Calculated properties

When the reaction Ru(MeCp)* → Ru* + (MeCp)* on Ru(0001) is calculated with harmonic transition-state theory on RPBE//rev-vdW-DF2 (remark: DFT didn't follow the whole path), the 200 °C forward rate constant, log10(k/s⁻¹) is -3.8, the 300 °C forward rate constant, log10(k/s⁻¹) is -1.1, the 400 °C forward rate constant, log10(k/s⁻¹) is 0.8 and the log10 of the reverse rate coefficient in s⁻¹ per surface site at 300 °C, for unit coverages of the reacting species is 5.6.

We ran harmonic transition-state theory on RPBE//rev-vdW-DF2 on the reaction BOH* → OH* + B* on Mo(111) and found that its 200 °C forward rate constant, log10(k/s⁻¹) is 5.6, its 300 °C forward rate constant, log10(k/s⁻¹) is 6.9, its 400 °C forward rate constant, log10(k/s⁻¹) is 7.9 and its log10 of the reverse rate coefficient in s⁻¹ per surface site at 300 °C, for unit coverages of the reacting species is 5.4.

When the reaction Rh(acac)(cod)* → Rh(acac)* + cod* on Rh(111) precovered with 10.2 Si per nm² (1.57 nm² cell, acac: acetylacetonate, cod: 1,5-cyclooctadiene) is calculated with harmonic transition-state theory on r2SCAN+rVV10//rev-vdW-DF2 (remark: the same calculation in rev-vdW-DF2 missed its lab check on clean surfaces' barriers; a bond is so stretched that an adsorbate may be little more than its pieces; an adsorbed state may be short-lived; the barrier may be far too high, as the path may not begin at the reactant's lowest pose; the surface itself rearranges; only an estimate, as no saddle converged; the slab's lower magnetic state isn't used; may be too fast, as any rise to the separated fragments isn't counted), the 200 °C forward rate constant, log10(k/s⁻¹) is -5.6, the 300 °C forward rate constant, log10(k/s⁻¹) is -2.2 and the 400 °C forward rate constant, log10(k/s⁻¹) is 0.1.